Calculated properties

CaTe (P63/mmc) | HSE06+D3 | ΔEf: -1.68 eV atom⁻¹ [expt.: CaTe (Fm-3m): formation enthalpy -63 kcal/mol, or -1.37 eV/atom]
monoclinic wolframite scandium orthoniobate | r2SCAN+rVV10 | ΔEf: -3.42 eV atom⁻¹
ZnPt2Ru3O12 (Cmmm) | DFT-r2SCAN | ΔEf: -1.00 eV atom⁻¹
ZnPm31N31S (#8) | HSEsol | ΔEf: -1.57 eV atom⁻¹
A15 SnMo3 | DFT-r2SCAN | ΔEf: 0.06 eV atom⁻¹
TaWPt2 (I-4m2) | DFT-r2SCAN | ΔEf: -0.26 eV atom⁻¹
Li5Mo3O12 (P-1) | r2SCAN+U | ΔEf: -2.06 eV atom⁻¹
AlZnTi2 (#123) | DFT-PBEsol | ΔEf: -0.31 eV atom⁻¹
Ti5Ge4N3 (#166) | DFT-r2SCAN | ΔEf: -1.11 eV atom⁻¹
Zn2CdMg2Se5 (#44) | HSEsol | ΔEf: -1.04 eV atom⁻¹
BiKSe2 (#166) | r2SCAN+rVV10 | ΔEf: -0.93 eV atom⁻¹
Li12Ge2S5 (#166) | r2SCANh | ΔEf: -1.26 eV atom⁻¹
LaLi2Si2C (#139) | DFT-PBEsol | ΔEf: -0.27 eV atom⁻¹
Re3W23GeAs (#99) | DFT-r2SCAN | ΔEf: 0.04 eV atom⁻¹
Sc4Pd3Sn (Im-3m) | DFT-r2SCAN | ΔEf: -0.81 eV atom⁻¹
Ir8Sc7K15O30 (#12) | DFT-HSE06 | ΔEf: -1.85 eV atom⁻¹
dinickel orthosilicate (Ni2SiO4) (#227) | DFT-HSE06 | ΔEf: -2.10 eV atom⁻¹ [expt.: formation enthalpy -328 kcal/mol (spinel, 298 K)]
TaZr5N6 (#12) | DFT-r2SCAN | ΔEf: -1.78 eV atom⁻¹
Ru3Zr3SiP2 (#189) | DFT-r2SCAN | ΔEf: -1.19 eV atom⁻¹
Al3Ir4Si (#229) | DFT-r2SCAN | ΔEf: -0.82 eV atom⁻¹
La15Pt44B16 (I4mm) | DFT-r2SCAN | ΔEf: -0.95 eV atom⁻¹
GaTi4Ge2SbO16 (Pmma) | r2SCAN+rVV10 | ΔEf: -2.57 eV atom⁻¹
TiWBC (Cmcm) | DFT-r2SCAN | ΔEf: -0.71 eV atom⁻¹
GaSCl (#164) | optB86b-vdW | ΔEf: -0.97 eV atom⁻¹